Computed values

[PBEsol+DMFT at 600 K with a fixed double counting, paramagnetic] orthorhombic intermetallic YFe5Pt4 in Cmmm, double counting: fixed, kelvin: 600: paramagnetic DMFT band gap = 0.0 eV, maximum persistent local magnetic moment along one axis in the paramagnetic state (DMFT) = 2.6 μB, maximum instantaneous local moment along a single axis (DMFT) = 2.80 μB
[PBEsol+DMFT at 1200 K, paramagnetic] LiMnVCl6 in P312, double counting: following, kelvin: 1200: paramagnetic DMFT band gap = 1.1 eV, maximum persistent local magnetic moment along one axis in the paramagnetic state (DMFT) = 4.8 μB, maximum instantaneous local moment along a single axis (DMFT) = 4.86 μB
[PBEsol+DMFT at 600 K with a fixed double counting, paramagnetic] A-site-ordered perovskite ThMn4Cu3O12, double counting: fixed, kelvin: 600: paramagnetic DMFT band gap = 0.0 eV, maximum persistent local magnetic moment along one axis in the paramagnetic state (DMFT) = 3.2 μB, maximum instantaneous local moment along a single axis (DMFT) = 3.46 μB
[PBEsol+DMFT at 600 K, paramagnetic] NiTcO3 in R-3, double counting: following, kelvin: 600: paramagnetic DMFT band gap = 1.0 eV, maximum persistent local magnetic moment along one axis in the paramagnetic state (DMFT) = 2.6 μB, maximum instantaneous local moment along a single axis (DMFT) = 2.81 μB
[PBEsol+DMFT at 600 K, paramagnetic] monoclinic manganese vanadium chloride MnVCl5 in C2/m, double counting: following, kelvin: 600: paramagnetic DMFT band gap = 0.8 eV, maximum persistent local magnetic moment along one axis in the paramagnetic state (DMFT) = 4.8 μB, maximum instantaneous local moment along a single axis (DMFT) = 4.86 μB
[PBEsol+DMFT at 600 K with U = 6.6 eV and a fixed double counting, paramagnetic] tetragonal intermetallic MgFe4Al8 in I4/mmm, u: 6.6, double counting: fixed, kelvin: 600: paramagnetic DMFT band gap = 0.0 eV, m*/m_band (DMFT) = 1.5, DMFT Sommerfeld coefficient C_el/T per formula unit = 15.4 mJ/(mol K²), maximum persistent local magnetic moment along one axis in the paramagnetic state (DMFT) = 0.3 μB, maximum instantaneous local moment along a single axis (DMFT) = 1.64 μB
[PBEsol+DMFT at 1200 K, paramagnetic] double perovskite MnMgLa2O6, double counting: following, kelvin: 1200: paramagnetic DMFT band gap = 3.0 eV, maximum persistent local magnetic moment along one axis in the paramagnetic state (DMFT) = 2.9 μB, maximum instantaneous local moment along a single axis (DMFT) = 3.14 μB
[PBEsol+DMFT at 600 K with a fixed double counting, paramagnetic] monoclinic Mn2Ba2CP2 in C2/m, double counting: fixed, kelvin: 600: paramagnetic DMFT band gap = 0.0 eV, maximum persistent local magnetic moment along one axis in the paramagnetic state (DMFT) = 3.4 μB, maximum instantaneous local moment along a single axis (DMFT) = 3.56 μB